| Crystal | Space group | Method | Lattice constant a [Å] | Lattice constant c [Å] |
|---|---|---|---|---|
| HfMoSe4 | P-3m1 | PBE+D3(BJ) | 3.455 | 25.36 |